First-principles data

Within r²SCAN, GaN in the flat-layer P6_3/mmc-type hexagonal structure (planarity imposed), 20.8% of cation sites occupied by Sc (zero external stress, random alloy modelled by one Ga38Sc10N48 SQS) (remark: not checked against measurements) is found to have a ΔE relative to wurtzite of 313.9 meV per formula unit.
Within one-shot HSE06 on r²SCAN+rVV10 orbitals and geometries, a free-standing HfO2 slab (parent phase: polar orthorhombic Pca21, orientation: (011), cation layers: 8) (c as the polar axis, negative surface decorated with H⁺ and positive surface with OH⁻, 3 of each per 1×2 cell of area 74 Å²) (remark: not checked against measurements; it may have no barrier to the lower form; sensitive to the arrangement of H; only metastable; the k-mesh can miss a band edge) is found to have an ionization potential of the positively poled surface of 8.06 eV, an ionization potential of the negatively polarized surface of 5.83 eV, an E_vac − E_CBM at the positive polar face of 3.68 eV, an electron affinity of the negative polar surface of 1.45 eV and a calculated electronic band gap (counting any surface states) of 4.4 eV.